At the AMSET without the carriers' screening of phonons (r²SCAN's bands fitted to HSE06's, with spin-orbit coupling) level, Ca5Sb2Te2 in No. 64 shows a share of polar phonons in the pure crystal's scattering of holes at 600 K of 98 %, a ratio of the best axis's peak power factor with holes at 600 K by AMSET to the worst axis's at that doping of 7.5, a peak power factor with holes at 600 K by AMSET along the best axis of 5.3 μW/(cm K²), a conductivity with 10¹⁹ holes per cm³ at 600 K by AMSET of 49 S/cm and a mobility with 10¹⁹ holes per cm³ at 600 K by AMSET of 30 cm²/(V s). According to AMSET without the carriers' screening of phonons (r²SCAN's bands fitted to HSE06's, with spin-orbit coupling), ordered Hg0.75Zn0.25S in No. 152 has a share of polar phonons in the pure crystal's scattering of holes at 600 K of 98 %, a ratio of the best axis's peak power factor with holes at 600 K by AMSET to the worst axis's at that doping of 2.7, a peak power factor with holes at 600 K by AMSET along the best axis of 7.4 μW/(cm K²), a conductivity with 10¹⁹ holes per cm³ at 600 K by AMSET of 5 S/cm and a mobility with 10¹⁹ holes per cm³ at 600 K by AMSET of 3 cm²/(V s). At the AMSET without the carriers' screening of phonons (r²SCAN's bands fitted to HSE06's, with spin-orbit coupling) level, In5As3Se3 in No. 25 shows a share of polar phonons in the pure crystal's scattering of holes at 600 K of 92 %, a ratio of the best axis's peak power factor with holes at 600 K by AMSET to the worst axis's at that doping of 12.6, a peak power factor with holes at 600 K by AMSET along the best axis of 17.6 μW/(cm K²), a conductivity with 10¹⁹ holes per cm³ at 600 K by AMSET of 10 S/cm and a mobility with 10¹⁹ holes per cm³ at 600 K by AMSET of 6 cm²/(V s). According to AMSET without the carriers' screening of phonons (r²SCAN's bands fitted to HSE06's, with spin-orbit coupling), Au2Zn2CuAgSi2Te8 in No. 3 has a share of polar phonons in the pure crystal's scattering of holes at 600 K of 96 %, a ratio of the best axis's peak power factor with holes at 600 K by AMSET to the worst axis's at that doping of 1.4, a peak power factor with holes at 600 K by AMSET along the best axis of 19.6 μW/(cm K²), a conductivity with 10¹⁹ holes per cm³ at 600 K by AMSET of 91 S/cm and a mobility with 10¹⁹ holes per cm³ at 600 K by AMSET of 57 cm²/(V s). At the AMSET without the carriers' screening of phonons (r²SCAN's bands fitted to HSE06's, with spin-orbit coupling) level, marcasite-type ruthenium diphosphide shows a share of polar phonons in the pure crystal's scattering of holes at 600 K of 96 %, a ratio of the best axis's peak power factor with holes at 600 K by AMSET to the worst axis's at that doping of 1.8, a peak power factor with holes at 600 K by AMSET along the best axis of 92.8 μW/(cm K²), a conductivity with 10¹⁹ holes per cm³ at 600 K by AMSET of 216 S/cm and a mobility with 10¹⁹ holes per cm³ at 600 K by AMSET of 135 cm²/(V s). At the AMSET without the carriers' screening of phonons (r²SCAN's bands fitted to HSE06's, with spin-orbit coupling) level, ordered CdSe1.5S0.5 in No. 7 shows a share of polar phonons in the pure crystal's scattering of holes at 600 K of 98 %, a ratio of the best axis's peak power factor with holes at 600 K by AMSET to the worst axis's at that doping of 1.1, a peak power factor with holes at 600 K by AMSET along the best axis of 19.9 μW/(cm K²), a conductivity with 10¹⁹ holes per cm³ at 600 K by AMSET of 25 S/cm and a mobility with 10¹⁹ holes per cm³ at 600 K by AMSET of 16 cm²/(V s). According to AMSET without the carriers' screening of phonons (r²SCAN's bands fitted to HSE06's, with spin-orbit coupling), HgInAlSe4 in I-4 has a share of polar phonons in the pure crystal's scattering of holes at 600 K of 95 %, a ratio of the best axis's peak power factor with holes at 600 K by AMSET to the worst axis's at that doping of 2.0, a peak power factor with holes at 600 K by AMSET along the best axis of 6.7 μW/(cm K²), a conductivity with 10¹⁹ holes per cm³ at 600 K by AMSET of 13 S/cm and a mobility with 10¹⁹ holes per cm³ at 600 K by AMSET of 8 cm²/(V s).